DFT results

Q: What does HISS give for ordered Hf1.5Zr0.5Co (space group Pmc2_1)?
A: The average DOS within approximately ±0.4 eV of the Fermi level is 0.491 states/eV per atom.

Task: estimate the BEEF-vdW result for InNiCoZr (space group F-43m).
Answer: net magnetic moment μ 0.30 Bohr magnetons per atom

Q: What does DFT-r2SCAN give for a S_N center in In5N2As3 (space group Cm) (on 1 of 6 sublattice sites)?
A: The substitution energy is -1.71 eV.

Task: estimate the DFT-r2SCAN result for a V_Nb^{×} center (site 1 of 4) in Nb4Ti2CN5 (space group P1) (36-atom simulation cell).
Answer: average DOS within approximately ±0.4 eV of the Fermi level 0.358 states/eV per atom

Q: What does DFT-HSE06 give for Cd6SO5 (space group R3)?
A: The heat of formation is -0.96 eV atom⁻¹.

Q: What does SevenNet-l3i5 (machine-learned potential) give for a Mo_Te^{×} center (site 1 of 3) in ordered MoS0.5Te1.5 (space group P-6m2) (supercell size: 48 atoms, reference: pure elements) (remark: doubtful: it includes the strain energy of another functional's geometry)?
A: The formation energy is 2.62 eV.

Q: What does DFT-HSE06 give for a two-dimensional crystal of TlMoOI4 (space group C2) (2 ML) (remark: not the ground state)?
A: The net magnetic moment μ is 0.14 Bohr magnetons per atom.

Task: estimate the DFT-HSE06 result for the (10-10) surface of IrAlF6 (space group R-3) (7.1 Å film).
Answer: theoretical E_g 2.26 eV

Task: estimate the SOGGA11 result for a Co_Cu center (site 2 of 2) in Cu3PSe4 (space group Pmn2_1) (on 1 of 12 sublattice sites).
Answer: net magnetic moment of the simulation cell (spin only) 2.024 μB and maximum local spin moment 1.673 μB

Task: estimate the DFT-HSE06 result for Sn substituting for Ga (site 2 of 2) in MnGa2O4 (space group I-4) (1 in 10) (remark: doubtful: it includes the strain energy of another functional's geometry).
Answer: substitution energy 2.93 eV

Task: estimate the r²SCAN+rVV10 result for the (010) surface of Tl4InI5 (space group Immm) (10.3 Å film).
Answer: E_vac − E_CBM 2.86 eV

Task: estimate the DFT-r2SCAN result for a Cd_W center (6-fold site) in W5Si3 (space group C2/c) (on 1 of 20 sublattice sites).
Answer: average DOS within approximately ±0.4 eV of the Fermi level 0.530 states/eV per atom

Task: estimate the PET-MAD-S 1.6 (machine-learned potential) result for Cu2GaBSe2S2 (space group Ama2).
Answer: VRH shear modulus G 36.45 GPa, VRH-averaged elastic modulus E 94.70 GPa, max. Γ phonon freq. (computed cell) 693.0 cm⁻¹, enthalpy of mixing ΔH_mix from the Ama2 end members Cu2GaBSe4 and Cu2GaBS4 6.589 meV atom⁻¹, Poisson's ratio (Voigt–Reuss–Hill average) 0.299 and longitudinal wave velocity of the polycrystalline aggregate 5.045 km/s

Task: estimate the DFT-r2SCAN result for a Sb_i^{×} center in Ni4ZrHf2Sb4 (space group I-42m) (33-atom simulation cell).
Answer: theoretical largest E_g near the Fermi energy 0.510 eV and theoretical gap between the highest occupied and lowest unoccupied levels 0.000 eV

Q: What does DFT-PBEsol give for SnInAu6Sc8 (space group C2/m)?
A: The heat of formation is -0.76 eV atom⁻¹.

Task: estimate the DFT-PBEsol result for a V_N^{×} center (site 2 of 7) in In2Sc2Y3N7 (space group Imm2) (supercell size: 28 atoms, reference: pure elements).
Answer: formation energy 2.18 eV